Simulation summary

* gaseous PtH2, name: platinum dihydride: ωB97M-V//ωB97X-D3(BJ) change in the cation's energy on relaxing from the neutral's geometry -0.01 eV, change in the anion's energy on relaxing from the neutral's geometry -0.51 eV
* gaseous CrO(OH), name: hydroxooxochromium: ωB97M-V//ωB97X-D3(BJ) (remark: spin-contaminated) change in the cation's energy on relaxing from the neutral's geometry -0.21 eV
* gaseous GaF2, name: gallium difluoride: ωB97M-V//ωB97X-D3(BJ) change in the cation's energy on relaxing from the neutral's geometry -1.27 eV, change in the anion's energy on relaxing from the neutral's geometry -0.44 eV
* gaseous SiH2Br, name: bromosilyl radical: ωB97M-V//ωB97X-D3(BJ) change in the cation's energy on relaxing from the neutral's geometry -0.94 eV, change in the anion's energy on relaxing from the neutral's geometry -0.72 eV